Computed values

gaseous CrH2⁻, sextet, anion of: chromium dihydride by ωB97X-D3(BJ) -> zero-point energy 0.197 eV
gaseous CF2Cl2⁺, doublet, cation of: dichlorodifluoromethane by ωB97X-D3(BJ) -> zero-point energy 0.359 eV, lowest harmonic wavenumber 279 cm-1, highest harmonic wavenumber 1377 cm-1
gaseous YO, name: yttrium monoxide by ωB97X-D3(BJ) -> zero-point energy 0.056 eV, harmonic wavenumber 900 cm-1
gaseous CrF5, name: chromium pentafluoride by ωB97X-D3(BJ) -> zero-point energy 0.344 eV, lowest harmonic wavenumber 85 cm-1, highest harmonic wavenumber 854 cm-1
gaseous Sb(SH)2⁻, singlet, anion of: bis(sulfanyl)antimony by ωB97X-D3(BJ) -> zero-point energy 0.505 eV, lowest harmonic wavenumber 119 cm-1, highest harmonic wavenumber 2720 cm-1
gaseous SnH2(NCMe)⁻, doublet, in loosely held pieces, anion of: (acetonitrile)dihydridotin by ωB97X-D3(BJ) -> zero-point energy 1.522 eV
gaseous SiF2(NCO), name: difluoro(isocyanato)silicon by ωB97X-D3(BJ) -> zero-point energy 0.541 eV, lowest harmonic wavenumber 20 cm-1, highest harmonic wavenumber 2387 cm-1
gaseous BEt⁺, doublet, rearranged, cation of: ethylboron by ωB97X-D3(BJ) -> zero-point energy 1.748 eV, lowest harmonic wavenumber 335 cm-1, highest harmonic wavenumber 3232 cm-1
gaseous Ir(OAc)3⁻, doublet, anion of: tris(acetato)iridium by ωB97X-D3(BJ) -> zero-point energy 4.205 eV
gaseous Rh(O2CH)⁺, doublet, cation of: (formato)rhodium by ωB97X-D3(BJ) -> zero-point energy 0.653 eV, lowest harmonic wavenumber 350 cm-1, highest harmonic wavenumber 3186 cm-1
gaseous n-C3F7⁺, singlet, cation of: heptafluoropropyl radical by ωB97X-D3(BJ) -> zero-point energy 1.048 eV
gaseous Pt(O2CH), name: (formato)platinum by ωB97X-D3(BJ) -> zero-point energy 0.630 eV, lowest harmonic wavenumber 175 cm-1, highest harmonic wavenumber 3107 cm-1